Calculated properties

- β-Si$_3$N$_4$(0001) (NH$_2$: 6.0 nm⁻², NH: 6.0 nm⁻²), band of the rock of NH2 bonded to Si (mixed with the bend of NH bonded to two Si; 7 modes per cell) at the reacting site before the step N-MoF5* + NH3 → N-MoF4(NH2)* + HF (earlier: MoF6 binds at N-H and loses F as HF; one surface proton had also moved), cell area 1.5 nm²: r2SCAN+rVV10 (remark: not checked against measurements; less sure, as it couples to atoms that were held) IR intensity per cell with the field normal to the surface 23 km/mol
- otherwise H-covered Si(110), band of the bend of GeH bonded to Ge and two Si (2 modes per cell) at the reacting site after the step Si2H6(g) → Si2H5* + H* (at two bonded surface atoms (bare Ge and bare Ge)), 1.3 nm² cell: rev-vdW-DF2 (remark: not checked against measurements; the product may have lower forms) IR intensity per cell with the field normal to the surface 1.2 km/mol
- α-cristobalite SiO$_2$(101) surface with 4.9 NH$_2$/nm², band of the rock of NH2 bonded to Si (mixed with the Si-N stretch of NH2 bonded to Si; motion of the slab's own bonds; 8 modes per cell) at the reacting site before the step N-H* + HfCl4 → N-HfCl3* + HCl, cell area 1.6 nm²: r2SCAN+rVV10 (remark: not checked against measurements; one of several forms of this termination) IR intensity per cell with the field normal to the surface 26 km/mol
- OH-covered monoclinic HfO$_2$($\bar{1}$11) (2.3 terminal OH nm⁻², 2.3 bridging OH nm⁻²), band of the bend of OH bonded to two Hf (the 3rd highest in wavenumber of 5 such; one mode per cell) at the reacting site before the step O-H* + O-HfCl3* → (O)2HfCl2* + HCl (earlier: HfCl4 binds at O-H and loses Cl as HCl), cell area 1.3 nm²: rev-vdW-DF2 (remark: not checked against measurements) IR intensity per cell with the field normal to the surface 64 km/mol